Simulation summary

compound; space group; case; lab value; functional; result
Zn2Cu4Dy; I4/mmm, tetragonal; -; -; anisotropic Eliashberg theory in r²SCAN; r2SCAN superconducting critical temperature from the anisotropic Eliashberg equations 0.3 K
alpha-WSnO4; -; -; WSnO4 (β (cubic), P213): band gap 2.7 eV (direct, approximate); HSE06 hybrid DFT; "calculated min. direct gap 2.41 eV; mass density 7.31 g/cm^3; energy above the lowest-energy combination of other phases 11 meV/atom"
BeCd2Te3; Cmc21, orthorhombic; -; -; r2SCAN meta-GGA; bulk modulus K 46 GPa
Ca(N3)2; Fddd; -; -; DD-r²SCANH; calculated bandgap energy 6.4 eV
RbNa2YI6; C2; -; -; r²SCAN+rVV10; "mass density 4.00 g/cm^3; energy above the lowest-energy combination of other phases 43 meV/atom; E_coh per atom 3.16 eV/atom"
CsCl-type PtSc; -; gap: HSE06; -; Meep, on r²SCAN; "reticle-induced offset in best focus between two pitches 9.0 nm; image contrast of the mask's dense lines 92.1 %"
Pd2Zr; I4/mmm, tetragonal; -; -; r2SCAN meta-GGA; "rigidity modulus 32 GPa; Young's modulus (Y) 90 GPa"
K2GeSi6O15; P-1, triclinic; -; -; DD-RSH-CAM with spin-orbit coupling; calculated bandgap energy 9.3 eV